## InLa₃O₆ in Cmc2₁, No. 36
G0W0 with the Bethe-Salpeter equation (from r2SCAN) results
lowest direct exciton energy (G0W0+BSE): 4.37 eV
calculated exciton binding energy included in the optical gap: 0.41 eV

## LuCu4In in P63mc
r2SCAN meta-GGA results
calculated band-gap energy: 0.0 eV

## N₄Sc₄Zr in I4/m, No. 87
isotropic Eliashberg theory in PBEsol results
isotropic Migdal–Eliashberg critical temperature: 0.0 K

## Au₂CdGa₂S₈Zn₃ in P1, No. 1, (001) face
r2SCAN meta-GGA results
surface formation energy: 0.3 J/m²

## S₂TlY in R3̄m, No. 166
r2SCAN meta-GGA results
ion-clamped dielectric constant (r²SCAN): 6.50

## silylpotassium in Pnma, No. 62, (210) face
r2SCAN+rVV10 results
E_vac − E_VBM: 4.3 eV

## In₅S₆Tl in P2₁/m, No. 11
derived from AMSET without the carriers' screening of phonons (r2SCAN's bands fitted to HSE06's, with spin-orbit coupling), and from the phonons' Boltzmann equation (r2SCAN+rVV10) results
ZT_max (n-type, T = 900 K, κ_ph scaled from 300 K): 0.718

## diindium selenide in P3̄m1, No. 164, (011̄2) face
r2SCAN+rVV10 results
surface formation energy: 0.4 J/m²

## AlOs in Pm3̄m, No. 221, (310) face
r2SCAN meta-GGA results
surface formation energy: 2.8 J/m²

## Ga2TeS2 in I41md
r2SCAN meta-GGA results
formation energy per atom: -0.7 eV per atom

## zircon-type scandium orthoarsenate
r2SCAN0 results
calculated E_g^dir: 7.49 eV
calculated E_gap with SO coupling: 7.49 eV
ρ: 4.49 g/cc
ΔE vs. competing phases: -126 meV per atom

## C₄Nb₄Ta in I4/m, No. 87
Eliashberg theory (on r2SCAN's linear response, with PBEsol's spin-orbit correction) results
ξ_0 (clean limit, r2SCAN + any SOC correction): 84 nm
electron–phonon coupling constant times mean square phonon energy (r2SCAN, including any spin–orbit correction): 1152 meV²
ω_log (r2SCAN, with any SOC correction): 29.9 meV

## SrLa8Co4 in I4/m
r2SCAN meta-GGA results
total magnetic moment per atom: 0.0 μB per atom

## C₂CdK₂O₆ in R3̄m, No. 166
r2SCAN meta-GGA results
static k value: 7

## O₉Ti₂V₄ in P3̄c1, No. 165, gap: own, wavelength: 1200, thickness: 50
r2SCAN+U with independent particles and r2SCAN+U's gap, at long wavelengths results
long-wavelength refractive index (IPA): 3.11
static birefringence Δn (IPA): 0.765

## CdGeIn₂N₄ in Pmn2₁, No. 31
r2SCAN+rVV10 results
volume: 14 Å³ per atom

## Zr10NiSnSb4 in I422, (110) surface, no spin
r2SCAN meta-GGA results
surface formation energy: 1.4 J/m²

## InPd₂Y₂ in P4/mbm, No. 127
r2SCAN meta-GGA results
charge-current spin polarization P_j (majority spin positive): 0.00 %
smallest principal value of the plasma frequency tensor: 3.15 eV
free-carrier plasma frequency along the direction where it is highest: 4.30 eV
product of bulk resistivity and electron mean free path: 19.5 10⁻¹⁶ Ω m²
resistivity–mean free path product along the most favorable axis: 14.8 10⁻¹⁶ Ω m²
resistivity times electron mean free path along the axis where the product is largest: 23.1 10⁻¹⁶ Ω m²

## LaGeBO5 in P31, (11-20) surface
r2SCAN meta-GGA results
surface formation energy: 0.8 J/m²

## Al₆Fe₅ in I4/mmm, No. 139
r2SCAN+rVV10 results
ρ: 5.45 g/cc
ΔE vs. competing phases: 48 meV per atom
cohesive energy: 4.47 eV per atom
density of states at the Fermi energy: 0.36 per eV per atom

## chalcopyrite As₂BeSi, temperature: 300, grain: 20, mass of: Be, mass: 112.4
Boltzmann equation in r2SCAN+rVV10, with Be's mass set to 112.4 results
κ_l,avg (300 K, BTE, r2SCAN, mass of one element modified): 26.58 W/mK
r2SCAN Boltzmann-transport lattice thermal conductivity κ_l along the best-conducting direction at 300 K after mass substitution on one element: 26.72 W/mK
lattice thermal conductivity along the least conductive direction at 300 K (BTE, r2SCAN, one element's atomic mass modified): 26.51 W/mK
r2SCAN-BTE phonon thermal conductivity anisotropy factor (highest/lowest direction) at 300 K after changing the atomic mass of one element: 1.01
isotopically pure average lattice thermal conductivity at 300 K (r2SCAN, BTE, one element's mass changed): 26.69 W/mK
r²SCAN BTE mode-averaged phonon linewidth normalized by frequency at 300 K with mass substitution on one element: 0.38 %

## MgPd₄Pt in Cmmm, No. 65
r2SCAN meta-GGA results
total magnetic moment per atom: 0.0 μB per atom

## GeSi2O6 in C2
HSE06 hybrid DFT results
volume: 13 Å³ per atom

## AlCu₄Pr in Cmmm, No. 65, (131) face
r2SCAN meta-GGA results
surface formation energy: 1.4 J/m²

## Hf3Si in Cmcm, (001) surface
r2SCAN meta-GGA results
surface formation energy: 2.2 J/m²

## L10 NiPt in P4/mmm, No. 123, (101) face
r2SCAN meta-GGA results
surface formation energy: 1.8 J/m²

## GdLiSn₂ in Cmcm, No. 63
r2SCAN meta-GGA results
volume: 24 Å³ per atom

## scheelite-type thorium orthogermanate
HSE06 hybrid DFT results
total magnetic moment per atom: 0.0 μB per atom

## CuFe2Nb3O12 in P-1
Meep, on r2SCAN+U with the gap of HSE06 results
wire-grid extinction ratio (ER) at λ = 248 nm: 12.7 dB
TM transmittance of the wire-grid polarizer at 248 nm: 63 %

## SmBS3 in Pna21
r2SCAN meta-GGA results
remark: 4f levels left out
calculated band-gap energy: 2.7 eV

## CuIn₅S₈ in C2, No. 5
r2SCAN+rVV10 results
ρ: 4.37 g/cc
ΔE vs. competing phases: 55 meV per atom
cohesive energy: 3.69 eV per atom
measured: Cu0.5In2.5S4 (alloy, spinel, Fd-3m): density 4.85 g/cm³ (X-ray density)

## CaFeOSe in Pnma, No. 62, temperature: 300, mass of: Se, mass: 16.0
Boltzmann equation in the hybrid HSE06, with Se's mass set to 16 results
HSE06-BTE average phonon linewidth normalized by frequency at 300 K with mass substitution on one element: 1.96 %
off-diagonal share of the phonon thermal conductivity at 300 K in an HSE06 BTE calculation with the mass of one atomic species changed: 3.34 %
four-phonon scattering fraction for heat-carrying phonons at 300 K (BTE, HSE06, one element's mass changed): 6.5 %
phonon mean free path at 50% cumulative lattice thermal conductivity at 300 K (BTE, HSE06, one element's mass changed): 58.4 nm